Computed values

PET-MAD-S 1.6 (machine-learned potential) gives antiperovskite La3InN (space group Pm-3m) (+2.4% biaxial strain in the (001) plane, other dimensions held) an energy relative to the unstrained cell of 13.37 meV/atom and a mean in-plane stress, positive in tension of 3.225 GPa. PBEsol predicts that C₂HfTa (space group P4/mmm, no. 123) has a bulk modulus of 301 GPa.